First-principles data

crystal & symmetry & case & method & remark & result & observed \\
\hline
CH6BF4N3 & No. 160 & - & HSE06+BSE & - & binding energy of the lowest direct exciton 2.097 eV; energy of the lowest bright exciton 5.391 eV; refractive index at 589 nm with excitons 1.544 & - \\
CuBC4N4 & No. 215 & -1% biaxial strain in the (110) plane & HSE06+BSE & - & binding energy of the lowest direct exciton 1.614 eV; energy of the lowest bright exciton 3.366 eV; refractive index at 589 nm with excitons 1.929 & - \\
PNO2F6 & No. 12 & at 1 GPa & G0W0+BSE & - & binding energy of the lowest direct exciton 3.175 eV; energy of the lowest bright exciton 7.607 eV; refractive index at 589 nm with excitons 1.386 & - \\
C4H12F4O2Se2Pb2 & No. 2 & at 4.5 GPa & HSE06+BSE & - & binding energy of the lowest direct exciton 1.073 eV; energy of the lowest bright exciton 4.064 eV; refractive index at 589 nm with excitons 2.016 & - \\
Rb2CsAsO4 & No. 121 & - & HSE06+BSE & - & binding energy of the lowest direct exciton 1.207 eV; refractive index at 589 nm with excitons 1.708 & - \\
Ba2UP2O10 & C2/m & - & HSE06+BSE & doubtful & binding energy of the lowest direct exciton 2.714 eV; energy of the lowest bright exciton 3.500 eV & - \\
GaCs2H4F & No. 123 & - & HSE06+BSE & - & binding energy of the lowest direct exciton 0.833 eV & - \\
hexagonal close-packed Ar & - & - & HSE06+BSE & - & binding energy of the lowest direct exciton 2.433 eV; energy of the lowest bright exciton 7.766 eV; refractive index at 589 nm with excitons 1.385 & Ar (fcc, Fm-3m): exciton binding energy = 2.36 eV (Wannier series Rydberg, fitted for n >= 2); Ar (solid, Fm-3m): refractive index = 1.291 (at 589 nm, 20 K) \\
MgGeO3 & No. 11 & -1.5% uniaxial strain along [010] & HSE06+BSE & - & binding energy of the lowest direct exciton 0.730 eV; energy of the lowest bright exciton 4.772 eV; refractive index at 589 nm with excitons 1.798 & unstrained MgGeO3 (phase not stated): refractive index = 1.759 (at 589 nm, greatest principal value) \\
BiN2F5 & No. 71 & - & G0W0+BSE & - & binding energy of the lowest direct exciton 3.677 eV; energy of the lowest bright exciton 4.325 eV; refractive index at 589 nm with excitons 1.434 & - \\
BaGeTeO6 & No. 188 & - & HSE06+BSE & - & binding energy of the lowest direct exciton 1.198 eV; refractive index at 589 nm with excitons 1.880 & - \\
GaTlF6 & No. 148 & - & G0W0+BSE & - & binding energy of the lowest direct exciton 1.062 eV; energy of the lowest bright exciton 6.027 eV; refractive index at 589 nm with excitons 1.559 & - \\
M'-TaYO4 & - & +3.6% shear strain between [100] and [010] & HSE06+BSE & - & binding energy of the lowest direct exciton 1.082 eV; energy of the lowest bright exciton 5.499 eV; refractive index at 589 nm with excitons 2.183 & - \\
RbCl3 & No. 166 & on the lattice of KCl3 & G0W0+BSE & - & binding energy of the lowest direct exciton 3.587 eV; energy of the lowest bright exciton 4.986 eV & - \\
K2TlPO4 & Imm2 & -0.75% biaxial strain in the (001) plane & HSE06+BSE & - & binding energy of the lowest direct exciton 0.920 eV; energy of the lowest bright exciton 4.126 eV; refractive index at 589 nm with excitons 1.942 & - \\
SrTeO3 & No. 14 & - & HSE06+BSE & - & binding energy of the lowest direct exciton 1.149 eV; energy of the lowest bright exciton 4.021 eV; refractive index at 589 nm with excitons 1.993 & - \\